{"formula": "trigonal silicon carbide", "sg": "P3m1", "case": "O_C (site 1 of 5), 1 in 35", "xc": "DFT-HSE06", "remark": "doubtful", "calculated HOMO-LUMO gap [eV]": 0.571}
{"formula": "RbAu3Si", "sg": "R3", "case": "Ge substituting for Si, 1 in 7", "xc": "DFT-PBEsol", "calculated HOMO-LUMO gap [eV]": 0.000}
{"formula": "Ag2HgGeS3Se", "sg": "Cm", "case": "In substituting for Hg, 1 in 4", "xc": "MS-PBEl", "calculated HOMO-LUMO gap [eV]": 0.000}
{"formula": "triclinic Ga8Te4Se3S", "sg": "P1", "xc": "rVV10", "calculated HOMO-LUMO gap [eV]": 0.102}
{"formula": "karrooite (MgTi2O5)", "sg": "Cmcm", "case": "Ir substituting for Mg, 1 in 6", "xc": "DFT-HSE06", "calculated HOMO-LUMO gap [eV]": 0.000}
{"formula": "rhombohedral Al7P2AsSb4", "sg": "R3m", "case": "Pb_Al (site 3 of 7), 1 in 28", "xc": "LC-ωPBE", "calculated HOMO-LUMO gap [eV]": 0.000}
{"formula": "CuIn5S4Se4", "sg": "P-42m", "case": "neutral In vacancy (next to 4 Se), 28-atom cell", "xc": "r2SCANh", "calculated HOMO-LUMO gap [eV]": 0.316, "net magnetic moment of the simulation cell (spin only) [μ_B]": 3, "largest local spin magnetic moment μ_spin [μ_B]": 0.499}
{"formula": "In3P2As", "sg": "P-4m2", "xc": "DFT (LDA)", "calculated HOMO-LUMO gap [eV]": 0.043}
{"formula": "Be12Cd4Zn8Te23Br", "sg": "P3m1", "xc": "r2SCAN0", "calculated HOMO-LUMO gap [eV]": 0.000}
{"formula": "orthorhombic Na2NiVF7", "sg": "Imma", "case": "neutral v_Ni, 44-atom cell", "xc": "DFT-HSE06", "remark": "not the ground state", "calculated HOMO-LUMO gap [eV]": 0.047, "net magnetic moment of the simulation cell (spin only) [μ_B]": 12, "largest local spin magnetic moment μ_spin [μ_B]": 1.794}
{"formula": "tetragonal CdHg6ZnSe8", "sg": "P-42m", "case": "neutral Hg_Se (next to 3 Hg and 1 Zn), 32-atom cell", "xc": "DFT-PBEsol", "calculated HOMO-LUMO gap [eV]": 0.000}
{"formula": "stannite Cu2HgGeS4", "sg": "I-42m", "case": "Bi_Ge, 1 in 4", "xc": "DFT-PBEsol", "calculated HOMO-LUMO gap [eV]": 0.000}
{"formula": "In2F3", "sg": "P-1", "xc": "mBEEF", "calculated HOMO-LUMO gap [eV]": 0.185}
{"formula": "stannite-type Cu2ZnGeTe4", "xc": "r2SCAN+D3(BJ)-ATM", "calculated HOMO-LUMO gap [eV]": 0.000}
{"formula": "W2SeTe3", "sg": "P-3m1", "case": "neutral Te interstitial, 48-atom cell", "xc": "r2SCAN+rVV10", "remark": "doubtful: the cells may differ in a second way, such as a distortion that only some of them made, so their differences needn't come from the stated change", "calculated HOMO-LUMO gap [eV]": 0.082}
{"formula": "W3MoS2Te6", "sg": "Pmm2", "case": "neutral S vacancy, 24-atom cell", "xc": "OFR2", "calculated HOMO-LUMO gap [eV]": 0.020}
{"formula": "tetragonal PdSi3P4", "sg": "I-42m", "case": "neutral V_P, 32-atom cell", "xc": "DFT-HSE06", "calculated HOMO-LUMO gap [eV]": 0.000}
{"formula": "rhombohedral Sr2AgO2Br", "sg": "R-3m", "case": "Hg_Ag, 1 in 4", "xc": "CAM-B3LYP", "calculated HOMO-LUMO gap [eV]": 4.039, "net magnetic moment of the simulation cell (spin only) [μ_B]": 1, "largest local spin magnetic moment μ_spin [μ_B]": 0.256}
{"formula": "Si5Ge4Sn", "sg": "C2", "case": "Sb substituting for Sn, 16.7% Sb", "xc": "DFT-PBEsol", "calculated HOMO-LUMO gap [eV]": 0.000}
{"formula": "antiperovskite Ba3SnO", "case": "P_O, 1 in 8", "xc": "DFT-HSE06", "calculated HOMO-LUMO gap [eV]": 0.000}
{"formula": "tetragonal germanium disulfide", "sg": "P42/nmc", "case": "Ta_Ge, 1 in 8", "xc": "DFT (LDA)", "calculated HOMO-LUMO gap [eV]": 0.000}
{"formula": "monoclinic ordered Hg0.6Zn0.4Se", "sg": "Cm", "case": "neutral V_Zn (site 1 of 2), 30-atom cell", "xc": "DFT-PBEsol", "calculated HOMO-LUMO gap [eV]": 0.000}
{"formula": "pyrite-type lead dioxide", "case": "Rh_Pb, 1 in 8", "xc": "OFR2", "remark": "doubtful: the moment doesn't fit the electron count, so bands are partly filled on this k-mesh", "calculated HOMO-LUMO gap [eV]": 0.000}
{"formula": "Te2O3F2", "sg": "P-1", "case": "P substituting for O (site 3 of 3), 1 in 12", "xc": "rVV10", "calculated HOMO-LUMO gap [eV]": 0.785}
{"formula": "rocksaline MgMoN2", "case": "Sc_Mg, 25% Sc", "xc": "DFT-HSE06", "calculated HOMO-LUMO gap [eV]": 0.000}
{"formula": "In6Al2P5As3", "sg": "P1", "case": "N substituting for P (site 3 of 5), 1 in 10", "xc": "DFT (LDA)", "calculated HOMO-LUMO gap [eV]": 0.080}
{"formula": "Ti3Al", "sg": "P63/mmc", "case": "neutral N interstitial, 24-atom cell", "xc": "TPSS", "calculated HOMO-LUMO gap [eV]": 0.000}
{"formula": "Sn2Ge4SeTe5", "sg": "Pm", "case": "neutral Te vacancy (site 5 of 5), 48-atom cell", "xc": "DFT-HSE06", "calculated HOMO-LUMO gap [eV]": 0.000}
{"formula": "monoclinic InGaAl3N5", "sg": "Cm", "case": "C_N (next to 2 Al, 1 Ga and 1 In), 1 in 15", "xc": "optPBE-vdW", "remark": "doubtful", "calculated HOMO-LUMO gap [eV]": 0.110}
{"formula": "trirutile MgBi2O6", "case": "Sb_Bi, 6.25% Sb", "xc": "vdW-DF-C09", "remark": "doubtful: the cell isn't fully relaxed", "calculated HOMO-LUMO gap [eV]": 0.094}
{"formula": "tetragonal Hg6S2Se3Te", "sg": "P-4m2", "case": "neutral V_Hg (site 2 of 3), 24-atom cell", "xc": "DFT-PBEsol", "calculated HOMO-LUMO gap [eV]": 0.000}
{"formula": "tetragonal ordered Sn0.5Ge0.0625Si0.4375", "sg": "P-4", "case": "neutral V_Sn (site 1 of 4), 32-atom cell", "xc": "DFT-HSE06", "calculated HOMO-LUMO gap [eV]": 0.000}